Compound & Symmetry & Method & Remark & Minimum optical phonon frequency ω_min at the Γ point (imaginary modes negative) [cm⁻¹] \\
\hline
hexagonal CuNi3CaB & P6/mmm, hexagonal & SevenNet-0 (machine-learned potential) & - & 73.19 \\
Ba2AgMg4Al3 & P-4m2 & DFT (PBEsol) & - & -53.88 \\
tetragonal Zn4Ag5W & P4/mmm, tetragonal & PET-OMat-S (machine-learned potential) & - & 28.66 \\
orthorhombic Zn3MgSe2Te2 & Pmm2, orthorhombic & DFT (PBEsol) & - & 37.30 \\
hexagonal Zn3Pd2Y & P6/mmm, hexagonal & PET-OMAD-S (machine-learned potential) & - & 81.72 \\
monoclinic ZnNaRbSe2 & C2/c, monoclinic & MACE-MPA-0 (machine-learned potential) & - & 32.19 \\
rhombohedral ZnFe6Si & R-3m, rhombohedral & PET-OMat-S (machine-learned potential) & - & 136.3 \\
Ru2Co2Ni & I4mm & DFT (PBEsol) & - & 118.7 \\
tetragonal MoWO6 & P4/mmm, tetragonal & DFT (PBEsol) & - & -377.4 \\
UPt2Al3 & P6/mmm & DFT (r2SCAN) & not the ground state; doubtful & 102.9 \\
cubic Ga4AsBi3 & P-43m, cubic & PET-MAD-S 1.6 (machine-learned potential) & - & 46.15 \\
rhombohedral Cu3LiNa2Ge6 & R32, rhombohedral & PET-OMat-S (machine-learned potential) & - & -25.18 \\
cubic Cu3PS4 & P-43m, cubic & PET-OMAD-S (machine-learned potential) & - & 79.32 \\
monoclinic Cu2AgPt & P2/m, monoclinic & DFT-LDA & - & 63.47 \\
tetragonal Al5CuTi4 & P4/mmm, tetragonal & EAM (force field) & - & 42.79 \\
trigonal AlSiSb & P-3m1, trigonal & MACE-MPA-0 (machine-learned potential) & - & 47.84 \\